TlSbO3 (R-3) by r²SCAN => magnetic moment per atom 0.00 μB/atom
MgMnGe (P4/nmm) by r²SCAN => magnetic moment per atom 0.00 μB/atom
ScTi2N3 (I4/mmm) by r²SCAN => magnetic moment per atom 0.00 μB/atom
TaSeS (P3m1) by r2SCAN+rVV10 => magnetic moment per atom 0.00 μB/atom
ZrOTe (P4/nmm) by r²SCAN => magnetic moment per atom 0.00 μB/atom
Ca4Bi2Te3Br2 (P-3m1) by r2SCAN+rVV10 => magnetic moment per atom 0.00 μB/atom
ZrTiGe (I4/mmm) by r²SCAN => magnetic moment per atom 0.00 μB/atom
Li4BaZn (P-3m1) by r²SCAN => magnetic moment per atom 0.04 μB/atom
Rb2LiVO4 (Pc) by r2SCAN+rVV10 => magnetic moment per atom 0.00 μB/atom
AlBr3 (C2/m) by r2SCAN+rVV10 => magnetic moment per atom 0.00 μB/atom
RhSeI (P63mc) by GGA-PBE => magnetic moment per atom 0.00 μB/atom
Ti3Ni3Sb4 (I-43d) by r²SCAN => magnetic moment per atom 0.00 μB/atom
HfTiNiRh5 (P4/mmm) by GGA-PBEsol => magnetic moment per atom 0.00 μB/atom
Li3Tl2Pb (P-3m1) by r²SCAN => magnetic moment per atom 0.00 μB/atom
Mg2PdHg (Fm-3m) by r²SCAN => magnetic moment per atom 0.00 μB/atom
GaBrF (P21/c) by r2SCAN+rVV10 => magnetic moment per atom 0.00 μB/atom
ScNi2Pb (Fm-3m) by r²SCAN => magnetic moment per atom 0.00 μB/atom
K4CaZnSe4 (I222) by r²SCAN => magnetic moment per atom 0.00 μB/atom
MnCl3 (C2/c) by r2SCAN+rVV10 => magnetic moment per atom 1.00 μB/atom
KBiO2 (R-3m) by r2SCAN+rVV10 => magnetic moment per atom 0.00 μB/atom
Ce2N2Se (P-3m1) by r²SCAN => magnetic moment per atom 0.00 μB/atom
IrBe3 (I4/mmm) by r²SCAN => magnetic moment per atom 0.00 μB/atom
YSCl (Pmmn) by r2SCAN+D4 => magnetic moment per atom 0.00 μB/atom
LiLu3SiS7 (P63) by r2SCAN+rVV10 => magnetic moment per atom 0.00 μB/atom
Na3SrW4O7N5 (P1) by r²SCAN => magnetic moment per atom 0.00 μB/atom
LuAgSe2 (P3m1) by HSE => magnetic moment per atom 0.00 μB/atom
CaHfO3 (R3c) by HSE => magnetic moment per atom 0.00 μB/atom
Na2LiSbS4 (I-42m) by r²SCAN => magnetic moment per atom 0.00 μB/atom
Tl8B2Se6BrCl (P3m1) by r²SCAN => magnetic moment per atom 0.00 μB/atom
RbNaHfO3 (Cmcm) by r2SCAN+rVV10 => magnetic moment per atom 0.00 μB/atom
Zr3Ti3NiTe2 (P-62m) by r²SCAN => magnetic moment per atom 0.00 μB/atom
HgSCN (Pnnm) by r²SCAN => magnetic moment per atom 0.00 μB/atom